Formula	Symmetry	System	Theory	Remark	Result
S<sub>8</sub>TaV<sub>2</sub>W	Pmm2	neutral point defect Ta<sub>V</sub> (site 2 of 2), supercell size: 24 atoms	HSE12s	-	net spin moment of the cell 5.833 μB; largest spin moment on one atom 1.665 μB
α-O<sub>8</sub>V<sub>2</sub>Zn<sub>3</sub>	-	point defect As<sub>Zn</sub> (site 1 of 2), on 1 of 6 sublattice sites	LDA+U	-	net spin moment of the cell 1 μB; largest spin moment on one atom 0.962 μB
GaS	R-3m	V substituting for S, 25% V	LDA (VWN)	doubtful: the moment doesn't fit the electron count, so bands are partly filled on this k-mesh	net spin moment of the cell 1.113 μB; largest spin moment on one atom 0.941 μB
BaGa<sub>4</sub>O<sub>8</sub>Sr	Imm2	point defect Sn<sub>Ga</sub>, on 1 of 8 sublattice sites	optB88-vdW	-	net spin moment of the cell 0.969 μB; largest spin moment on one atom 0.329 μB
hexagonal GaInO<sub>3</sub>	-	point defect Cr<sub>Ga</sub>, on 1 of 6 sublattice sites	r²SCAN+rVV10	-	net spin moment of the cell 3 μB; largest spin moment on one atom 2.514 μB
ordered Hg<sub>0.25</sub>Zn<sub>0.75</sub>S	Pmn2<sub>1</sub>	point defect Cu<sub>Zn</sub> (site 1 of 2), on 1 of 12 sublattice sites	r²SCAN+rVV10	-	net spin moment of the cell 0.938 μB; largest spin moment on one atom 0.355 μB
Cl<sub>4</sub>Mn	P2/c	neutral point defect V<sub>Cl</sub> (1-fold site), supercell size: 30 atoms	r²SCAN+rVV10	-	net spin moment of the cell 19 μB; largest spin moment on one atom 3.602 μB
O<sub>6</sub>Ta<sub>2</sub>V	P4<sub>2</sub>/mnm	point defect Ti<sub>Ta</sub>, on 1 of 8 sublattice sites	r2SCAN	not the ground state	net spin moment of the cell 11 μB; largest spin moment on one atom 2.061 μB
chalcopyrite CuInS<sub>2</sub>	I-42d	point defect Ir<sub>Cu</sub>, on 1 of 8 sublattice sites	PBEsol	doubtful: the moment doesn't fit the electron count, so bands are partly filled on this k-mesh	net spin moment of the cell 0.741 μB; largest spin moment on one atom 0.290 μB
angelellite (As<sub>2</sub>Fe<sub>4</sub>O<sub>11</sub>)	P-1	neutral point defect V<sub>O</sub> (site 2 of 6), supercell size: 34 atoms	BEEF-vdW	not the ground state	net spin moment of the cell 36 μB; largest spin moment on one atom 3.989 μB
PbVAsO6	P312	neutral V interstitial, 27-atom cell	r²SCANh	-	net spin moment of the cell 5 μB; largest spin moment on one atom 1.851 μB
ReO3-type AlF<sub>3</sub>	-	point defect Ge<sub>Al</sub>, on 1 of 16 sublattice sites	r2SCAN	-	net spin moment of the cell 1 μB; largest spin moment on one atom 0.348 μB
ordered Si<sub>0.5</sub>Ge<sub>0.5</sub>O<sub>2</sub>	Cmmm	substitutional vanadium on the Si site, on 1 of 4 sublattice sites	r2SCAN	-	net spin moment of the cell 1 μB; largest spin moment on one atom 1.009 μB
cristobalite-type GeO<sub>2</sub>	P4<sub>1</sub>2<sub>1</sub>2	point defect Pt<sub>Ge</sub>, on 1 of 8 sublattice sites	PBEsol	-	net spin moment of the cell 2 μB; largest spin moment on one atom 0.730 μB
ordered HfS<sub>1.75</sub>Se<sub>0.25</sub>	-	neutral point defect V<sub>S</sub> (site 2 of 7) in a sheet, supercell size: 36 atoms	r2SCAN	doubtful	net spin moment of the cell 0.491 μB; largest spin moment on one atom 0.062 μB
scheelite O<sub>4</sub>ScV	-	point defect Ga<sub>V</sub>, on 1 of 8 sublattice sites	r²SCAN+rVV10	-	net spin moment of the cell 2 μB; largest spin moment on one atom 0.304 μB
K2OsO2Cl4	I4/mmm	Te substituting for Cl, 1 in 16	r2SCAN	-	net spin moment of the cell 1 μB; largest spin moment on one atom 0.394 μB
Cd<sub>5</sub>MgS<sub>6</sub>	R3	point defect Sb<sub>S</sub> (site 4 of 4), 16.7% Sb doping	PBEsol	doubtful	net spin moment of the cell 0.425 μB; largest spin moment on one atom 0.126 μB
HfO<sub>3</sub>Sr	R-3c	neutral point defect Sr<sub>Hf</sub>, supercell size: 40 atoms	TM	-	net spin moment of the cell 2 μB; largest spin moment on one atom 0.203 μB
BaSrAl4O8	P-31m	neutral Al interstitial, 42-atom cell	r²SCAN+D3(BJ)-ATM	-	net spin moment of the cell 1 μB; largest spin moment on one atom 0.099 μB
Ca<sub>3</sub>MnNiO<sub>6</sub>	R-3c	neutral point defect Ni<sub>Mn</sub>, supercell size: 44 atoms	r2SCAN	not the ground state	net spin moment of the cell 17 μB; largest spin moment on one atom 2.584 μB
AlGa<sub>2</sub>N<sub>4</sub>Sc	Amm2	neutral point defect V<sub>Al</sub>, supercell size: 32 atoms	PBEsol	-	net spin moment of the cell 3 μB; largest spin moment on one atom 0.517 μB
Al<sub>2</sub>As<sub>3</sub>Ga<sub>3</sub>N<sub>2</sub>	Cm	neutral point defect As<sub>i</sub>, supercell size: 40 atoms	PBEsol	doubtful: the moment doesn't fit the electron count, so bands are partly filled on this k-mesh	net spin moment of the cell 0.852 μB; largest spin moment on one atom 0.117 μB
monoclinic RbTlCdSe2	C2/m	phosphorus substitutional on selenium (P_Se) (3-fold site), 1 of 12 replaced	LDA	-	net spin moment of the cell 0.998 μB; largest spin moment on one atom 0.487 μB
AlIn<sub>5</sub>P<sub>6</sub>	Pmm2	neutral point defect V<sub>P</sub> (site 3 of 4), supercell size: 24 atoms	SCAN+rVV10	doubtful: the moment doesn't fit the electron count, so bands are partly filled on this k-mesh	net spin moment of the cell 0.889 μB; largest spin moment on one atom 0.097 μB
MgO2	Pa-3	Ru substituting for Mg, 1 in 8	PBEsol+SOC	-	net spin moment of the cell 1.982 μB; largest spin moment on one atom 0.863 μB; largest orbital moment on one atom, in size 0.032 μB
AlO<sub>4</sub>W	C2/m	point defect Co<sub>Al</sub>, 25% Co doping	PBEsol	doubtful	net spin moment of the cell 0.500 μB; largest spin moment on one atom 0.329 μB
AsFO	P2<sub>1</sub>	neutral point defect V<sub>As</sub>, supercell size: 36 atoms	MS-PBEl	-	net spin moment of the cell 1 μB; largest spin moment on one atom 0.231 μB
3R-AgInO<sub>2</sub>	-	point defect Hg<sub>In</sub>, on 1 of 7 sublattice sites	HSE06	doubtful	net spin moment of the cell 1 μB
chalcopyrite AgAlS2	I-42d	Pd substituting for Al, 1 in 8	PBEsol	doubtful: the moment doesn't fit the electron count, so bands are partly filled on this k-mesh	net spin moment of the cell 1.593 μB; largest spin moment on one atom 0.467 μB
B<sub>4</sub>GaP<sub>5</sub>	Imm2	neutral point defect V<sub>P</sub> (next to 2 B and 2 Ga), supercell size: 30 atoms	PBEsol	doubtful: the moment doesn't fit the electron count, so bands are partly filled on this k-mesh	net spin moment of the cell 0.541 μB; largest spin moment on one atom 0.089 μB
WMo2VSe8	P3m1	Ta substituting for Mo (site 2 of 2), 1 in 6	HSE06	-	net spin moment of the cell 2.765 μB; largest spin moment on one atom 1.256 μB